Computed values

Q: What does DFT (PBEsol) give for CuHgTlTe₃ in Cm?
A: The formation energy is -0.09 eV per atom.

Task: estimate the PET-OMat-S (machine-learned potential) result for KErS₂ in P6₃/mmc.
Answer: formation energy -1.89 eV per atom